Simulation summary

LDA predicts that an SnS-type monolayer of SnGeSSe (Ge and Se above, Sn and S below) (relaxed from a polar start) (remark: not checked against measurements) has a Z_eff per metal atom over its polar displacement of 5.5 e.